Calculated properties

Ba₃LaO₄(010) surface (C2/m, no. 12), 3.8-Å-thick slab; BEEF-vdW; calculated VBM–CBM gap 0.00 eV